Relaxed structures from a DFT study of a neutral Bi atom on Si's site in clean Si(001)-2×1, strained by +1.5% in its plane

They can include metastable forms and reference structures, such as a clean host or a free molecule. Learned potentials proposed many of the starting structures, and made any amorphous part.

A slab (BiH32Si223, net moment 1 μB), relaxed in r2SCAN+rVV10 with the first 64 atoms held:
256
Lattice="15.6054 0 0 0 15.6054 0 0 0 30" pbc="T T F"
H 1.144 1.951 6
H 2.758 1.951 6
H 5.045 1.951 6
H 6.659 1.951 6
H 8.946 1.951 6
H 10.56 1.951 6
H 12.848 1.951 6
H 14.462 1.951 6
H 1.144 5.852 6
H 2.758 5.852 6
H 5.045 5.852 6
H 6.659 5.852 6
H 8.946 5.852 6
H 10.56 5.852 6
H 12.848 5.852 6
H 14.462 5.852 6
H 1.144 9.753 6
H 2.758 9.753 6
H 5.045 9.753 6
H 6.659 9.753 6
H 8.946 9.753 6
H 10.56 9.753 6
H 12.848 9.753 6
H 14.462 9.753 6
H 1.144 13.655 6
H 2.758 13.655 6
H 5.045 13.655 6
H 6.659 13.655 6
H 8.946 13.655 6
H 10.56 13.655 6
H 12.848 13.655 6
H 14.462 13.655 6
Si 0 1.951 6.955
Si 3.901 1.951 6.955
Si 7.803 1.951 6.955
Si 11.704 1.951 6.955
Si 0 5.852 6.955
Si 3.901 5.852 6.955
Si 7.803 5.852 6.955
Si 11.704 5.852 6.955
Si 0 9.753 6.955
Si 3.901 9.753 6.955
Si 7.803 9.753 6.955
Si 11.704 9.753 6.955
Si 0 13.655 6.955
Si 3.901 13.655 6.955
Si 7.803 13.655 6.955
Si 11.704 13.655 6.955
Si 0 0 8.3
Si 3.901 0 8.3
Si 7.803 0 8.3
Si 11.704 0 8.3
Si 0 3.901 8.3
Si 3.901 3.901 8.3
Si 7.803 3.901 8.3
Si 11.704 3.901 8.3
Si 0 7.803 8.3
Si 3.901 7.803 8.3
Si 7.803 7.803 8.3
Si 11.704 7.803 8.3
Si 0 11.704 8.3
Si 3.901 11.704 8.3
Si 7.803 11.704 8.3
Si 11.704 11.704 8.3
Si 1.951 0 9.639
Si 5.852 0 9.646
Si 9.753 0 9.639
Si 13.655 0 9.642
Si 1.95 3.901 9.639
Si 5.852 3.901 9.647
Si 9.753 3.901 9.639
Si 13.655 3.901 9.646
Si 1.951 7.803 9.639
Si 5.852 7.803 9.646
Si 9.754 7.803 9.639
Si 13.655 7.803 9.646
Si 1.95 11.705 9.639
Si 5.852 11.705 9.647
Si 9.753 11.705 9.639
Si 13.655 11.705 9.646
Si 1.951 1.95 10.98
Si 5.852 1.95 10.993
Si 9.753 1.95 10.98
Si 13.655 1.947 10.989
Si 1.95 5.852 10.98
Si 5.852 5.852 10.993
Si 9.754 5.852 10.979
Si 13.655 5.852 10.992
Si 1.95 9.754 10.98
Si 5.852 9.753 10.993
Si 9.754 9.754 10.979
Si 13.655 9.753 10.992
Si 1.951 13.655 10.98
Si 5.852 13.656 10.993
Si 9.753 13.656 10.98
Si 13.655 13.658 10.989
Si 0.006 1.946 12.327
Si 3.894 1.949 12.33
Si 7.81 1.948 12.33
Si 11.698 1.946 12.327
Si 0.007 5.851 12.33
Si 3.893 5.851 12.33
Si 7.811 5.851 12.329
Si 11.697 5.851 12.329
Si 0.007 9.754 12.33
Si 3.893 9.755 12.33
Si 7.811 9.754 12.329
Si 11.697 9.755 12.329
Si 0.006 13.659 12.327
Si 3.894 13.657 12.33
Si 7.81 13.657 12.33
Si 11.698 13.66 12.327
Si 0.009 0 13.678
Si 3.886 0 13.677
Si 7.81 0 13.679
Si 11.689 0 13.677
Si 0.009 3.896 13.667
Si 3.892 3.9 13.674
Si 7.818 3.899 13.672
Si 11.702 3.896 13.668
Si 0.006 7.802 13.674
Si 3.883 7.803 13.671
Si 7.813 7.802 13.672
Si 11.692 7.803 13.672
Si 0.009 11.709 13.667
Si 3.892 11.706 13.674
Si 7.818 11.706 13.672
Si 11.702 11.71 13.668
Si 1.948 0 15.05
Si 5.847 0 14.998
Si 9.749 0 15.049
Si 13.65 0 14.996
Si 1.946 3.888 15.033
Si 5.857 3.896 14.993
Si 9.765 3.888 15.032
Si 13.659 3.899 14.995
Si 1.945 7.803 15.043
Si 5.847 7.803 14.986
Si 9.752 7.803 15.041
Si 13.65 7.803 14.996
Si 1.946 11.717 15.033
Si 5.857 11.709 14.993
Si 9.765 11.717 15.032
Si 13.659 11.707 14.994
Si 5.851 1.95 16.334
Si 13.656 1.95 16.33
Si 5.852 5.853 16.318
Si 13.655 5.851 16.328
Si 5.851 9.752 16.319
Si 13.654 9.755 16.328
Si 5.851 13.655 16.334
Si 13.656 13.655 16.33
Si 1.951 1.95 16.406
Si 9.753 1.95 16.405
Si 1.931 5.837 16.381
Si 9.774 5.837 16.379
Si 1.931 9.768 16.381
Si 9.774 9.769 16.379
Si 1.951 13.655 16.406
Si 9.753 13.655 16.405
Si 3.942 1.948 17.717
Si 7.762 1.947 17.715
Si 15.567 1.95 17.713
Si 11.744 1.951 17.711
Si 3.922 5.81 17.677
Si 7.782 5.813 17.673
Si 11.746 5.848 17.714
Si 15.562 5.85 17.714
Si 3.922 9.795 17.677
Si 7.782 9.793 17.673
Si 11.746 9.757 17.714
Si 15.562 9.757 17.714
Si 3.942 13.656 17.717
Si 7.762 13.659 17.716
Si 11.744 13.654 17.71
Si 15.567 13.656 17.713
Si 3.783 7.802 18.916
Si 7.967 7.803 18.913
Si 3.978 0 19.067
Si 7.769 0 19.071
Si 11.78 0 19.052
Si 15.576 0 19.057
Si 3.925 3.894 19.074
Si 7.731 3.895 19.067
Si 11.74 3.9 19.058
Si 15.529 3.9 19.058
Si 11.801 7.803 19.057
Si 15.549 7.803 19.057
Si 3.925 11.711 19.074
Si 7.731 11.711 19.067
Si 11.741 11.706 19.059
Si 15.529 11.706 19.058
Si 1.977 0 20.29
Si 9.786 0 20.287
Si 1.915 3.895 20.296
Si 9.73 3.894 20.285
Si 1.925 7.803 20.311
Si 9.831 7.802 20.317
Si 1.916 11.711 20.296
Si 9.73 11.712 20.285
Si 5.878 0 20.534
Si 13.681 0 20.506
Si 5.824 3.848 20.53
Si 13.629 3.9 20.52
Si 13.68 7.803 20.524
Si 13.63 11.706 20.52
Si 5.824 11.757 20.53
Bi 5.884 7.802 20.574
Si 1.946 1.946 21.606
Si 9.758 1.949 21.602
Si 1.954 5.84 21.61
Si 9.746 5.833 21.61
Si 1.954 9.766 21.609
Si 9.746 9.772 21.609
Si 1.946 13.66 21.606
Si 9.757 13.657 21.602
Si 5.85 1.926 21.941
Si 13.657 1.943 21.898
Si 13.66 5.851 21.909
Si 13.661 9.755 21.909
Si 5.85 13.679 21.941
Si 13.657 13.662 21.899
Si 5.841 5.62 22.117
Si 5.841 9.984 22.116
Si 3.766 1.85 23.145
Si 11.599 1.845 23.121
Si 0.108 2.038 23.123
Si 7.935 2.048 23.142
Si 0.119 5.754 23.134
Si 11.591 5.933 23.126
Si 11.589 9.673 23.124
Si 0.12 9.851 23.135
Si 0.108 13.565 23.124
Si 7.934 13.557 23.142
Si 3.766 13.757 23.145
Si 11.598 13.762 23.12
Si 7.967 5.704 23.203
Si 3.733 5.917 23.198
Si 3.733 9.689 23.198
Si 7.967 9.901 23.203
Si 0.986 -0.001 23.852
Si 8.818 -0.001 23.85
Si 2.853 3.87 23.899
Si 10.735 3.881 23.87
Si 0.987 7.802 23.867
Si 8.774 7.802 23.884
Si 2.855 11.737 23.899
Si 10.735 11.725 23.869
Si 11.043 0 24.534
Si 0.621 3.886 24.545
Si 11.008 7.804 24.491
Si 0.623 11.718 24.546
Si 3.209 0.001 24.552
Si 8.524 3.858 24.601
Si 3.212 7.803 24.583
Si 8.524 11.747 24.601

A slab (BiH32Si223, net moment 1 μB), relaxed in r2SCAN+rVV10 with the first 64 atoms held:
256
Lattice="15.6054 0 0 0 15.6054 0 0 0 30" pbc="T T F"
H 1.144 1.951 6
H 2.758 1.951 6
H 5.045 1.951 6
H 6.659 1.951 6
H 8.946 1.951 6
H 10.56 1.951 6
H 12.848 1.951 6
H 14.462 1.951 6
H 1.144 5.852 6
H 2.758 5.852 6
H 5.045 5.852 6
H 6.659 5.852 6
H 8.946 5.852 6
H 10.56 5.852 6
H 12.848 5.852 6
H 14.462 5.852 6
H 1.144 9.753 6
H 2.758 9.753 6
H 5.045 9.753 6
H 6.659 9.753 6
H 8.946 9.753 6
H 10.56 9.753 6
H 12.848 9.753 6
H 14.462 9.753 6
H 1.144 13.655 6
H 2.758 13.655 6
H 5.045 13.655 6
H 6.659 13.655 6
H 8.946 13.655 6
H 10.56 13.655 6
H 12.848 13.655 6
H 14.462 13.655 6
Si 0 1.951 6.955
Si 3.901 1.951 6.955
Si 7.803 1.951 6.955
Si 11.704 1.951 6.955
Si 0 5.852 6.955
Si 3.901 5.852 6.955
Si 7.803 5.852 6.955
Si 11.704 5.852 6.955
Si 0 9.753 6.955
Si 3.901 9.753 6.955
Si 7.803 9.753 6.955
Si 11.704 9.753 6.955
Si 0 13.655 6.955
Si 3.901 13.655 6.955
Si 7.803 13.655 6.955
Si 11.704 13.655 6.955
Si 0 0 8.3
Si 3.901 0 8.3
Si 7.803 0 8.3
Si 11.704 0 8.3
Si 0 3.901 8.3
Si 3.901 3.901 8.3
Si 7.803 3.901 8.3
Si 11.704 3.901 8.3
Si 0 7.803 8.3
Si 3.901 7.803 8.3
Si 7.803 7.803 8.3
Si 11.704 7.803 8.3
Si 0 11.704 8.3
Si 3.901 11.704 8.3
Si 7.803 11.704 8.3
Si 11.704 11.704 8.3
Si 1.951 0 9.639
Si 5.852 0 9.646
Si 9.753 0 9.639
Si 13.655 0 9.642
Si 1.951 3.901 9.639
Si 5.852 3.901 9.647
Si 9.754 3.901 9.639
Si 13.655 3.901 9.646
Si 1.95 7.803 9.639
Si 5.852 7.803 9.646
Si 9.753 7.803 9.639
Si 13.655 7.803 9.646
Si 1.951 11.705 9.639
Si 5.852 11.704 9.647
Si 9.754 11.705 9.639
Si 13.655 11.705 9.646
Si 1.951 1.95 10.98
Si 5.852 1.95 10.993
Si 9.753 1.95 10.98
Si 13.654 1.947 10.989
Si 1.95 5.852 10.979
Si 5.852 5.852 10.993
Si 9.754 5.852 10.979
Si 13.655 5.852 10.992
Si 1.95 9.754 10.979
Si 5.852 9.753 10.993
Si 9.754 9.754 10.979
Si 13.654 9.753 10.992
Si 1.951 13.656 10.98
Si 5.852 13.656 10.993
Si 9.753 13.655 10.98
Si 13.655 13.658 10.989
Si 0.005 1.946 12.326
Si 3.894 1.948 12.33
Si 7.81 1.949 12.33
Si 11.698 1.946 12.327
Si 0.007 5.85 12.329
Si 3.893 5.851 12.329
Si 7.811 5.85 12.33
Si 11.697 5.852 12.33
Si 0.007 9.754 12.329
Si 3.893 9.755 12.329
Si 7.811 9.755 12.33
Si 11.697 9.754 12.33
Si 0.005 13.659 12.327
Si 3.894 13.657 12.33
Si 7.81 13.656 12.33
Si 11.698 13.66 12.327
Si 0.014 0 13.677
Si 3.893 0 13.679
Si 7.818 0 13.677
Si 11.695 0 13.678
Si 0.001 3.895 13.668
Si 3.885 3.9 13.672
Si 7.812 3.899 13.674
Si 11.695 3.896 13.667
Si 0.012 7.802 13.672
Si 3.89 7.803 13.673
Si 7.821 7.802 13.671
Si 11.698 7.803 13.674
Si 0.001 11.709 13.668
Si 3.885 11.706 13.672
Si 7.812 11.705 13.674
Si 11.695 11.71 13.667
Si 1.954 0 15.049
Si 5.858 0 14.997
Si 9.756 0 15.05
Si 13.659 0 14.996
Si 1.939 3.888 15.032
Si 5.847 3.896 14.992
Si 9.758 3.888 15.033
Si 13.65 3.899 14.994
Si 1.951 7.803 15.042
Si 5.857 7.803 14.986
Si 9.759 7.803 15.043
Si 13.66 7.803 14.997
Si 1.939 11.717 15.032
Si 5.847 11.709 14.992
Si 9.758 11.717 15.033
Si 13.65 11.706 14.995
Si 5.853 1.95 16.333
Si 13.653 1.95 16.33
Si 5.853 5.853 16.318
Si 13.655 5.85 16.328
Si 5.853 9.753 16.317
Si 13.655 9.755 16.328
Si 5.853 13.655 16.333
Si 13.653 13.655 16.33
Si 1.95 1.95 16.406
Si 9.754 1.95 16.406
Si 1.929 5.837 16.379
Si 9.774 5.837 16.381
Si 1.929 9.769 16.38
Si 9.774 9.768 16.382
Si 1.949 13.655 16.405
Si 9.754 13.655 16.406
Si 3.942 1.946 17.714
Si 7.762 1.949 17.716
Si 11.743 1.949 17.714
Si 15.565 1.951 17.711
Si 3.922 5.813 17.672
Si 7.782 5.811 17.676
Si 11.747 5.849 17.715
Si 15.563 5.849 17.715
Si 3.922 9.792 17.672
Si 7.782 9.796 17.676
Si 11.748 9.756 17.715
Si 15.563 9.757 17.715
Si 3.942 13.659 17.714
Si 7.763 13.657 17.716
Si 11.743 13.655 17.714
Si 15.565 13.654 17.711
Si 3.736 7.803 18.911
Si 7.921 7.803 18.915
Si 3.934 0 19.068
Si 7.727 0 19.065
Si 11.734 0 19.058
Si 15.527 0 19.053
Si 3.974 3.894 19.065
Si 7.78 3.894 19.073
Si 11.782 3.899 19.059
Si 15.568 3.899 19.06
Si 11.761 7.802 19.059
Si 15.506 7.803 19.059
Si 3.974 11.711 19.065
Si 7.78 11.712 19.073
Si 11.782 11.705 19.059
Si 15.568 11.706 19.06
Si 1.917 0 20.285
Si 9.726 0 20.289
Si 1.975 3.893 20.284
Si 9.789 3.895 20.295
Si 1.872 7.803 20.315
Si 9.779 7.802 20.311
Si 1.975 11.712 20.284
Si 9.789 11.71 20.296
Si 5.826 0 20.531
Si 13.627 0 20.51
Si 5.88 3.849 20.528
Si 13.68 3.899 20.523
Si 13.628 7.802 20.528
Si 13.68 11.706 20.523
Si 5.88 11.757 20.528
Bi 5.819 7.803 20.572
Si 1.949 1.948 21.6
Si 9.756 1.945 21.605
Si 1.959 5.833 21.607
Si 9.749 5.84 21.608
Si 1.959 9.772 21.608
Si 9.75 9.765 21.609
Si 1.949 13.657 21.599
Si 9.756 13.66 21.605
Si 5.854 1.926 21.938
Si 13.652 1.943 21.904
Si 13.648 5.85 21.914
Si 13.648 9.754 21.914
Si 5.854 13.679 21.938
Si 13.652 13.662 21.904
Si 5.862 5.621 22.113
Si 5.863 9.985 22.114
Si 0.11 1.841 23.121
Si 7.936 1.846 23.144
Si 3.771 2.049 23.141
Si 11.593 2.042 23.125
Si 11.581 5.753 23.137
Si 0.117 5.934 23.123
Si 0.116 9.67 23.125
Si 11.582 9.853 23.137
Si 3.77 13.556 23.14
Si 11.593 13.564 23.125
Si 0.11 13.764 23.121
Si 7.937 13.757 23.144
Si 3.737 5.703 23.201
Si 7.97 5.919 23.196
Si 7.97 9.685 23.197
Si 3.737 9.903 23.201
Si 2.892 0 23.85
Si 10.715 0.001 23.851
Si 0.974 3.88 23.863
Si 8.842 3.869 23.897
Si 2.932 7.803 23.881
Si 10.713 7.803 23.865
Si 0.973 11.724 23.864
Si 8.843 11.734 23.898
Si 0.668 -0.001 24.538
Si 11.071 3.888 24.549
Si 0.7 7.801 24.493
Si 11.072 11.719 24.549
Si 8.492 -0.001 24.555
Si 3.183 3.859 24.602
Si 8.489 7.802 24.587
Si 3.182 11.747 24.602

A slab (BiH32Si223, net moment 1 μB), relaxed in r2SCAN+rVV10 with the first 64 atoms held:
256
Lattice="15.6054 0 0 0 15.6054 0 0 0 30" pbc="T T F"
H 1.144 1.951 6
H 2.758 1.951 6
H 5.045 1.951 6
H 6.659 1.951 6
H 8.946 1.951 6
H 10.56 1.951 6
H 12.848 1.951 6
H 14.462 1.951 6
H 1.144 5.852 6
H 2.758 5.852 6
H 5.045 5.852 6
H 6.659 5.852 6
H 8.946 5.852 6
H 10.56 5.852 6
H 12.848 5.852 6
H 14.462 5.852 6
H 1.144 9.753 6
H 2.758 9.753 6
H 5.045 9.753 6
H 6.659 9.753 6
H 8.946 9.753 6
H 10.56 9.753 6
H 12.848 9.753 6
H 14.462 9.753 6
H 1.144 13.655 6
H 2.758 13.655 6
H 5.045 13.655 6
H 6.659 13.655 6
H 8.946 13.655 6
H 10.56 13.655 6
H 12.848 13.655 6
H 14.462 13.655 6
Si 0 1.951 6.955
Si 3.901 1.951 6.955
Si 7.803 1.951 6.955
Si 11.704 1.951 6.955
Si 0 5.852 6.955
Si 3.901 5.852 6.955
Si 7.803 5.852 6.955
Si 11.704 5.852 6.955
Si 0 9.753 6.955
Si 3.901 9.753 6.955
Si 7.803 9.753 6.955
Si 11.704 9.753 6.955
Si 0 13.655 6.955
Si 3.901 13.655 6.955
Si 7.803 13.655 6.955
Si 11.704 13.655 6.955
Si 0 0 8.3
Si 3.901 0 8.3
Si 7.803 0 8.3
Si 11.704 0 8.3
Si 0 3.901 8.3
Si 3.901 3.901 8.3
Si 7.803 3.901 8.3
Si 11.704 3.901 8.3
Si 0 7.803 8.3
Si 3.901 7.803 8.3
Si 7.803 7.803 8.3
Si 11.704 7.803 8.3
Si 0 11.704 8.3
Si 3.901 11.704 8.3
Si 7.803 11.704 8.3
Si 11.704 11.704 8.3
Si 1.951 0 9.635
Si 5.853 0 9.647
Si 9.754 0 9.638
Si 13.654 0 9.647
Si 1.95 3.901 9.639
Si 5.852 3.901 9.647
Si 9.753 3.901 9.639
Si 13.654 3.901 9.647
Si 1.951 7.803 9.637
Si 5.852 7.803 9.646
Si 9.754 7.803 9.639
Si 13.655 7.803 9.646
Si 1.95 11.704 9.639
Si 5.852 11.704 9.647
Si 9.753 11.704 9.639
Si 13.654 11.704 9.647
Si 1.951 1.948 10.976
Si 9.753 1.95 10.979
Si 5.853 1.95 10.994
Si 13.654 1.95 10.994
Si 1.95 5.853 10.977
Si 5.852 5.852 10.993
Si 9.753 5.852 10.979
Si 13.654 5.852 10.993
Si 1.95 9.752 10.977
Si 5.852 9.753 10.993
Si 9.753 9.753 10.979
Si 13.654 9.753 10.993
Si 1.951 13.658 10.975
Si 5.853 13.655 10.994
Si 9.753 13.655 10.979
Si 13.654 13.655 10.994
Si 0.01 1.946 12.326
Si 3.892 1.948 12.327
Si 7.813 1.95 12.332
Si 11.694 1.95 12.331
Si 0.009 5.853 12.328
Si 3.892 5.853 12.328
Si 7.811 5.852 12.33
Si 11.695 5.852 12.33
Si 0.009 9.752 12.328
Si 3.892 9.753 12.328
Si 7.811 9.752 12.33
Si 11.695 9.754 12.33
Si 0.01 13.659 12.326
Si 3.891 13.658 12.327
Si 7.813 13.655 12.332
Si 11.694 13.655 12.331
Si 0.007 0 13.677
Si 3.885 0 13.675
Si 7.812 0 13.678
Si 11.686 0 13.677
Si 0.021 3.897 13.665
Si 3.888 3.9 13.666
Si 7.82 3.902 13.674
Si 11.695 3.902 13.675
Si 0.009 7.802 13.675
Si 3.886 7.803 13.674
Si 7.811 7.802 13.676
Si 11.689 7.803 13.674
Si 0.021 11.707 13.665
Si 3.888 11.706 13.666
Si 7.82 11.703 13.674
Si 11.694 11.704 13.675
Si 1.947 0 15.047
Si 5.847 0 14.995
Si 13.647 0 14.995
Si 1.955 3.901 15.042
Si 5.85 3.897 14.979
Si 9.757 3.903 15.05
Si 13.667 3.893 14.979
Si 1.948 7.803 15.046
Si 5.847 7.803 14.994
Si 9.75 7.803 15.046
Si 13.649 7.803 14.991
Si 1.954 11.705 15.042
Si 5.85 11.709 14.979
Si 9.757 11.702 15.05
Si 13.667 11.712 14.978
Si 9.749 0 15.052
Si 5.848 1.956 16.322
Si 13.654 1.953 16.325
Si 5.844 5.841 16.313
Si 13.666 5.839 16.309
Si 5.843 9.765 16.314
Si 13.666 9.766 16.309
Si 5.848 13.65 16.321
Si 13.654 13.652 16.324
Si 1.95 1.953 16.4
Si 9.752 1.954 16.407
Si 1.952 5.85 16.4
Si 9.755 5.857 16.407
Si 9.754 9.748 16.407
Si 1.951 9.755 16.4
Si 1.95 13.652 16.4
Si 9.752 13.651 16.407
Si 3.94 1.954 17.706
Si 7.756 1.958 17.706
Si 11.745 1.956 17.711
Si 15.564 1.952 17.706
Si 3.942 5.848 17.707
Si 7.75 5.836 17.697
Si 11.762 5.83 17.693
Si 15.566 5.851 17.705
Si 3.941 9.758 17.707
Si 7.75 9.77 17.697
Si 11.762 9.775 17.693
Si 15.566 9.755 17.706
Si 7.755 13.648 17.706
Si 11.745 13.648 17.711
Si 3.94 13.651 17.706
Si 15.564 13.654 17.705
Si 3.979 0 19.042
Si 7.751 0 19.036
Si 11.783 -0.001 19.045
Si 15.571 0 19.047
Si 15.521 3.902 19.049
Si 3.972 7.803 19.045
Si 7.633 7.803 18.986
Si 11.955 7.802 18.964
Si 15.521 11.704 19.049
Si 3.934 3.901 19.058
Si 7.719 3.903 19.068
Si 11.742 3.902 19.073
Si 15.594 7.803 19.051
Si 3.934 11.704 19.058
Si 7.719 11.703 19.068
Si 11.742 11.703 19.074
Si 9.764 -0.001 20.236
Si 1.982 -0.001 20.265
Si 9.722 3.817 20.288
Si 1.915 3.9 20.269
Si 1.988 7.802 20.268
Si 1.914 11.705 20.27
Si 9.722 11.788 20.288
Si 5.871 0 20.507
Si 13.685 0 20.506
Si 5.82 3.898 20.528
Si 13.632 3.898 20.528
Si 5.837 7.803 20.533
Bi 9.817 7.799 20.48
Si 13.736 7.803 20.534
Si 5.82 11.707 20.528
Si 13.632 11.708 20.528
Si 1.949 1.948 21.582
Si 9.759 1.882 21.574
Si 1.949 5.851 21.581
Si 1.948 9.752 21.579
Si 1.947 13.656 21.583
Si 9.757 13.722 21.575
Si 5.85 1.941 21.907
Si 13.653 1.942 21.905
Si 9.748 5.487 21.895
Si 5.839 5.848 21.922
Si 13.661 5.847 21.924
Si 5.839 9.758 21.922
Si 13.66 9.759 21.923
Si 9.747 10.11 21.889
Si 5.849 13.664 21.908
Si 13.653 13.664 21.906
Si 3.778 1.848 23.12
Si 11.576 1.826 23.092
Si 0.118 2.047 23.119
Si 7.928 2.017 23.102
Si 0.129 5.749 23.126
Si 3.767 5.956 23.125
Si 3.766 9.654 23.124
Si 0.128 9.855 23.125
Si 0.117 13.559 23.122
Si 7.926 13.586 23.104
Si 3.777 13.762 23.123
Si 11.576 13.778 23.092
Si 7.849 5.777 23.231
Si 7.85 9.83 23.231
Si 11.659 5.946 23.26
Si 11.657 9.661 23.258
Si 8.833 15.604 23.836
Si 1.002 0.001 23.853
Si 2.898 3.899 23.853
Si 10.787 3.893 23.864
Si 1.003 7.802 23.858
Si 8.755 7.803 23.941
Si 2.897 11.712 23.853
Si 10.783 11.713 23.864
Si 3.225 0.003 24.538
Si 0.674 3.895 24.534
Si 8.537 3.86 24.478
Si 3.226 7.805 24.541
Si 0.673 11.709 24.533
Si 8.533 11.745 24.486
Si 11.057 -0.001 24.553
Si 11.004 7.804 24.597
